First-principles data

With r2SCAN, we obtain for an O atom (neighbours Ga at 1.84 Å (which has 4 O), Zn at 1.92 Å (3 O), Zn at 1.94 Å (5 O); 2.42 Å from the defect) at interstitial H (charge 0; as H on metal; nearest metals Zn at 1.7 Å, Zn at 2.0 Å, Ga at 2.7 Å, Zn at 2.9 Å and In at 3.2 Å) in amorphous InGaZnO4 (remark: a learned potential made the glass; this form is never the stable one in HSE06) a local s spin magnetization inside the PAW sphere of 0.004 electrons and an atomic p spin population (PAW sphere) of 0.131 electrons.
Calculations on an O atom (neighbours Ga at 1.88 Å (which has 4 O), Ga at 1.89 Å (4 O), Ga at 2.09 Å (4 O); 2.35 Å from the defect) at an O vacancy holding one H (charge 0; as H on metal; the missing O was bonded to 3 Ga; nearest metals Ga at 1.8 Å, Ga at 1.8 Å, Ga at 2.5 Å, Ga at 3.1 Å and Ga at 3.4 Å) in amorphous-phase Ga$_{2}$O$_{3}$ with r2SCAN (remark: a learned potential made the glass; this form is never the stable one in HSE06) yield a local s spin magnetization inside the PAW sphere of 0.009 electrons and an atomic p spin population (PAW sphere) of 0.049 electrons.